DFT results

1. enargite-type Cu3SbS4, Sc_Cu (site 2 of 2), 1 of 12 replaced: DFT-HSE06 N(E) within ~0.4 eV of EF 0.015 states/eV per atom
2. CoCu5Sn6 (#148), Li_Cu (site 1 of 3), 1 of 20 replaced: HISS N(E) within ~0.4 eV of EF 0.316 states/eV per atom
3. V3Cr4W (#229): DFT-r2SCAN N(E) within ~0.4 eV of EF 0.801 states/eV per atom, ΔH_mix relative to V3W5 (Im-3m) and V3Cr5 (Im-3m) 3.568 meV per atom
4. filled skutterudite SrPt4Ge12, Si_Ge, 4.17% Si doping: DFT-PBEsol N(E) within ~0.4 eV of EF 0.476 states/eV per atom
5. ScPt5Pd2 (#139): r²SCAN+SOC N(E) within ~0.4 eV of EF 0.873 states/eV per atom
6. YNiIn (#157), Hf_Y, 1 of 9 replaced: mBEEF N(E) within ~0.4 eV of EF 0.659 states/eV per atom
7. Ag4Al3 (#146): r²SCAN+SOC N(E) within ~0.4 eV of EF 0.283 states/eV per atom
8. Ta5Al3 (#65), Si_Al (next to 4 Al and 8 Ta), 1 of 12 replaced: r²SCAN+rVV10 N(E) within ~0.4 eV of EF 0.516 states/eV per atom
9. ZrNi6Al (#123), neutral V_Zr, cell size N_atoms = 32: DFT-r2SCAN N(E) within ~0.4 eV of EF 0.641 states/eV per atom, spin polarization P close to the Fermi level -52.91 %, total spin moment ms of the cell 5.532 μB, max. atomic spin moment ms 0.379 μB
10. IrCo3Ag3Cu (#115), neutral Ag_Ir, cell size N_atoms = 32: SOGGA N(E) within ~0.4 eV of EF 1.034 states/eV per atom, spin polarization P close to the Fermi level -65.16 %, total spin moment ms of the cell 22.77 μB, max. atomic spin moment ms 1.775 μB
11. CrCo3 (Pm-3m): DFT-r2SCAN N(E) within ~0.4 eV of EF 1.133 states/eV per atom, spin polarization P close to the Fermi level -12.63 %
12. CrRu5Si4 (#123): r²SCAN+rVV10 (remark: not the ground state) N(E) within ~0.4 eV of EF 0.334 states/eV per atom, spin polarization P close to the Fermi level 51.58 %, max. atomic spin moment ms 2.671 μB
13. Tb2CoGa8 (#123), Ge_Ga (site 2 of 3), 6.25% Ge doping: DFT-r2SCAN (remark: not the ground state) N(E) within ~0.4 eV of EF 0.492 states/eV per atom, spin polarization P close to the Fermi level -33.18 %, total spin moment ms of the cell 23.66 μB, max. atomic spin moment ms 6.031 μB
14. Ba2Mg4In3Ga (#21), Au_In (4-fold site), 1 of 9 replaced: DFT-HSE06 N(E) within ~0.4 eV of EF 0.490 states/eV per atom
15. Ge2SbTeSe2 (Pm): HISS+SOC N(E) within ~0.4 eV of EF 0.169 states/eV per atom
16. Fe4Ni3 (#2): DFT-PBEsol N(E) within ~0.4 eV of EF 1.014 states/eV per atom, spin polarization P close to the Fermi level -18.36 %, max. atomic spin moment ms 2.518 μB
17. WMoAl10 (#149): optB88-vdW N(E) within ~0.4 eV of EF 0.192 states/eV per atom
18. SnGe7 (R3), neutral Ge vacancy (site 2 of 3), 32-atom cell: DFT-r2SCAN N(E) within ~0.4 eV of EF 0.241 states/eV per atom
19. CaIn2Bi (#123), neutral In_Ca, cell size N_atoms = 32: DFT-PBEsol N(E) within ~0.4 eV of EF 0.458 states/eV per atom
20. Hf5IrNi2 (#69): r²SCAN+rVV10 N(E) within ~0.4 eV of EF 0.922 states/eV per atom
21. NbWCo4 (#164), neutral O_i, cell size N_atoms = 36: DFT-HSE06 N(E) within ~0.4 eV of EF 0.731 states/eV per atom
22. Ta2Pt2Se5Te3 (#156), P_Se (site 5 of 5), 1 of 20 replaced: r²SCAN+D3(BJ) N(E) within ~0.4 eV of EF 0.384 states/eV per atom
23. VZn7 (#225), Hf_V, 1 of 4 replaced: DFT-r2SCAN N(E) within ~0.4 eV of EF 0.394 states/eV per atom
24. NiCu3 (#12), neutral V_Cu (site 3 of 3), cell size N_atoms = 32: DFT-r2SCAN N(E) within ~0.4 eV of EF 0.536 states/eV per atom